Within transition-state theory on ωB97M-V//r2SCAN+rVV10, the etch step (*N)2(*NH)Si(NH2) + H2O(g) → (*N)2(*NH)Si(OH) + NH3(g) (H2O replacing NH2) on β-Si3N4(0001) with 6.0 NH2 and 6.0 NH per nm² (1.50 nm² cell) (remark: r2SCAN+rVV10 missed its lab check on barriers) is found to have a log10(rate/s⁻¹) per free site, from the gas at 1 Torr and 25 °C of -20.9, a log10(rate/s⁻¹) per free site, from the gas at 1 Torr and 250 °C of -11.2, a log10(rate/s⁻¹) per free site, from the gas at 1 Torr and 600 °C of -6.0, a log10 of the unimolecular rate constant in s⁻¹ at 25 °C, adsorbed state to transition state of -16.3, a log10 of the unimolecular rate constant in s⁻¹ at 250 °C, adsorbed state to transition state of -4.3 and a log10 of the unimolecular rate constant in s⁻¹ at 600 °C, adsorbed state to transition state of 2.0. The reaction HBr(g) → Br(surface) + 1/2 H2(g) on initially bare Al(111), after adsorbing 4.8 Br per nm² (0.83 nm² cell) was studied in RPBE//r2SCAN+rVV10 (remark: r2SCAN+rVV10 missed its lab check; a rebuilt layer, which a real surface needn't reach), where its mean ΔE$_{rxn}$ from zero up to this coverage equals -0.97 eV. CH$_{3}$O* → CH$_{3}$* + O* on the Si-terminated NbSi$_{2}$(10-12) surface was studied in harmonic transition-state theory on r2SCAN+rVV10//rev-vdW-DF2 (remark: the same calculation in rev-vdW-DF2 missed its lab check on barriers; the surface itself rearranges; a structure isn't fully relaxed), where its log10 k$_{b}$ (s⁻¹ per site, unit coverages) at 300 °C equals -10.4. the gas-phase dissociative ionization e⁻ + Et2S → CH3CH2SCH2CH2⁺ (rearranged) + H + 2 e⁻ (parent molecule: diethyl sulfide) was studied in ωB97M-V//ωB97X-D3(BJ) (remark: not checked against measurements), where its thermochemical threshold at 0 K equals 10.31 eV.